Computed values

| formula | symmetry | case | functional | remark | ω$_{max}$(Γ) [cm-1] |
|---|---|---|---|---|---|
| VMoSi$_2$C$_4$ | P3m1 | - | DFT-PBEsol | without LO-TO splitting | 801 |
| MgHgSe$_2$ | I-42d | +1% uniaxial strain parallel to [001] | DFT-PBEsol | without LO-TO splitting | 285 |
| CoPt$_3$ | Pm-3m | - | DFT-PBEsol | without LO-TO splitting | 205 |
| Ba$_2$CaSb$_2$ | P-3m1 | - | PET-MAD-S 1.6 (machine-learned potential) | without LO-TO splitting | 139 |